Simulation summary

At the hybrid DFT (HSE06) level, PtSnMoS6 (P3m1) (on the lattice of PtSnMoSe6) shows an electronic density of states near the Fermi level (within about 0.2 eV) of 0.116 states/eV per atom.
According to hybrid DFT (HSE06), Ba2HfTaO6 (P4/mmm) (+2% biaxial strain in the (110) plane) has a theoretical energy band gap of 0.00 eV.
According to rev-vdW-DF2, MgCu2ZnO4 (Pmm2) has a magnetic moment of 0.07 Bohr magnetons per atom.
According to DFT-PBEsol, Rb3KIn4Bi4H4 (R3m) (remark: doubtful: the gap is so narrow that the bands may be crossed or inverted) has a theoretical direct gap Eg,dir of 0.061 eV.
According to DFT-PBEsol, Pb3Hg2S2Te3 (Cm) (-0.8% uniaxial strain along [010]) has an a-axis lattice constant of 15.02 angstrom, a cell length b of 4.270 angstrom, a cell parameter along the c axis of 10.35 angstrom, a crystallographic density Dx of 8.625 g/cc, an average nearest-neighbor distance ⟨dNN⟩ of 2.835 angstrom and a minimum distance from Te to its nearest neighbors of 2.752 angstrom.
At the hybrid DFT (HSE06) level, Pd7Al3 (C2/m) shows a heat of formation of -0.94 eV/atom.
According to DFT (r2SCAN), Al7PBi2Sb4 (R3m) has a mean atomic volume of 28.9 Å3/atom.
At the hybrid DFT (HSE06) level, KSrSb (P4/nmm) shows an a-axis lattice constant of 5.627 angstrom, a cell parameter along the c axis of 8.404 angstrom, a crystallographic density Dx of 3.101 g/cc and an average nearest-neighbor distance ⟨dNN⟩ of 3.369 angstrom.
At the DFT-PBEsol level, VIrSi (P-62m) shows a heat of formation of -0.64 eV/atom.
According to DFT-PBEsol, Pt3Ag2Cu2 (C2/m) has a heat of formation of 0.00 eV/atom.
At the DFT-PBEsol level, Cd4GeSiO8 (P2/m) shows a theoretical energy band gap of 0.81 eV.
At the SG4 level, CuAgSn6 (R-3) shows an electronic density of states near the Fermi level (within about 0.2 eV) of 0.443 states/eV per atom.
At the r²SCANh level, K2FeSe2 (Ibam) shows a theoretical energy band gap of 1.84 eV.
According to HSEsol, SnSi8C (R3m) (-0.8% uniaxial strain along [11-20]) has a theoretical energy band gap of 0.00 eV.
At the DFT-PBEsol level, Ba4O3 (R-3m) (at 4 GPa) shows an electronic density of states near the Fermi level (within about 0.2 eV) of 0.351 states/eV per atom.
At the hybrid DFT (HSE06) level, In5SiS4 (I4/m) (on the lattice of Sc5SiS4) shows a theoretical energy band gap of 0.00 eV.
According to DFT-PBEsol, Sr2BaPBi (P4/mmm) has a mean atomic volume of 39.2 Å3/atom.
At the PET-OMAD-S+D3(BJ) (machine-learned potential) level, BiI2 (C2/m) shows a B0 of 22 GPa.
According to DFT (r2SCAN), VW3S7Te (P3m1) (remark: doubtful: it includes the strain energy of another functional's geometry) has a heat of formation of -0.79 eV/atom.
According to DFT (r2SCAN), RbCaSbCl6 (P312) has a mean atomic volume of 33.9 Å3/atom.
According to DFT (r2SCAN), InNbO4 (C2/c) (on the lattice of BiNbO4) has a strong-absorption onset (α = 10 μm⁻¹) of 3.295 eV, a reflectivity at 589 nm of 17.22 %, an index of refraction n for 589 nm light of 2.419, a k at 589 nm of 0.000, an index of refraction n for 193 nm light of 2.074 and a k at 193 nm of 1.242.
According to SOGGA, PdNiInSn (P4mm) (-3.6% uniaxial strain along [001]) has an electronic density of states near the Fermi level (within about 0.2 eV) of 0.366 states/eV per atom, an average band velocity magnitude at EF of 6.670 10⁵ m/s, a strain energy per atom of 12.63 meV per atom and a longitudinal stress in uniaxial tension (+) or compression (−) of -6.823 GPa.
According to DFT (r2SCAN), Y2CoNi3Si4 (P-4m2) (+1.5% biaxial strain in the (100) plane) has an electronic density of states near the Fermi level (within about 0.2 eV) of 0.401 states/eV per atom, a spin polarisation of the electronic states near the Fermi level of 12.29 % and a maximum local spin moment of 0.858 Bohr magnetons.
According to DFT-PBEsol, RbHSe (P2_1/m) has a lowest optical phonon frequency at Γ (imaginary shown as negative) of 24.90 cm⁻¹, a mean clamped-ion dielectric constant of 3.204 and a n_avg (long-wavelength limit, mean over directions) of 1.790.